Simulation summary

## VBi2AgO6 (R3)
HSE results
electronic contribution to the dielectric constant: 6.20
refractive index: 2.49
linear birefringence: 0.303
normal-incidence reflectance below the band gap: 0.182
electronic polarizability: 21.2 Å³ per formula unit

## VNiAg2S4 (P-42m)
r2SCAN+U and HSE06 results
electronic contribution to the dielectric constant: 5.78
phonon contribution to the static permittivity: 0.41
refractive index: 2.40
linear birefringence: 0.526
normal-incidence reflectance below the band gap: 0.170
electronic polarizability: 28.3 Å³ per formula unit

## CH5MnO4P (Pnma)
r2SCAN+rVV10 and HSE06 results
electronic contribution to the dielectric constant: 2.47
phonon contribution to the static permittivity: 2.64
refractive index: 1.57
linear birefringence: 0.029
normal-incidence reflectance below the band gap: 0.049
electronic polarizability: 9.28 Å³ per formula unit

## lithium hexafluorobismuthate (R-3)
r²SCAN results
electronic contribution to the dielectric constant: 2.33
phonon contribution to the static permittivity: 3.43
refractive index: 1.53
linear birefringence: 0.000
normal-incidence reflectance below the band gap: 0.043
electronic polarizability: 7.74 Å³ per formula unit

## barium cobalt vanadate (I4_1/acd)
HSE results
electronic contribution to the dielectric constant: 4.24
refractive index: 2.06
linear birefringence: 0.023
normal-incidence reflectance below the band gap: 0.120
electronic polarizability: 20.3 Å³ per formula unit

## TlNO2 (P3121)
r²SCAN results
electronic contribution to the dielectric constant: 4.10
phonon contribution to the static permittivity: 18.3
refractive index: 2.03
linear birefringence: 0.031
normal-incidence reflectance below the band gap: 0.115
electronic polarizability: 7.97 Å³ per formula unit

## perite (BiPbO2Cl)
r²SCAN results
electronic contribution to the dielectric constant: 5.20
phonon contribution to the static permittivity: 21.5
refractive index: 2.28
linear birefringence: 0.122
normal-incidence reflectance below the band gap: 0.152
electronic polarizability: 13.7 Å³ per formula unit

## SrCrAs2O8 (C2/m)
HSE results
electronic contribution to the dielectric constant: 3.77
refractive index: 1.94
linear birefringence: 0.241
normal-incidence reflectance below the band gap: 0.102
electronic polarizability: 18.2 Å³ per formula unit

## NiTaO4 (I41md)
r2SCAN+U and HSE06 results
electronic contribution to the dielectric constant: 7.04
phonon contribution to the static permittivity: 22.3
refractive index: 2.65
linear birefringence: 0.580
normal-incidence reflectance below the band gap: 0.205
electronic polarizability: 10.3 Å³ per formula unit

## okayamalite (Ca2SiB2O7)
HSE results
electronic contribution to the dielectric constant: 2.91
refractive index: 1.70
linear birefringence: 0.007
normal-incidence reflectance below the band gap: 0.068
electronic polarizability: 11.2 Å³ per formula unit

## CuMgO2 (Cmme)
r2SCAN and HSE06 results
electronic contribution to the dielectric constant: 4.70
phonon contribution to the static permittivity: 6.78
refractive index: 2.17
linear birefringence: 0.237
normal-incidence reflectance below the band gap: 0.136
electronic polarizability: 4.97 Å³ per formula unit

## Sr2SiSe4 (P21/m)
r2SCAN and r2SCAN+rVV10 results
remark: has imaginary modes
electronic contribution to the dielectric constant: 5.13
refractive index: 2.27
linear birefringence: 0.027
normal-incidence reflectance below the band gap: 0.150
electronic polarizability: 26.6 Å³ per formula unit
highest LO frequency of the IR-active modes: 459 1/cm